Simulation summary

ordered TiTa<sub>0.5</sub>Nb<sub>0.5</sub>NiGa<sub>5</sub> (I4/mmm, no. 139), using the Ti<sub>2</sub>TaNbNi<sub>2</sub>Al<sub>10</sub> cell parameters by HSE => calculated VBM–CBM gap 0.00 eV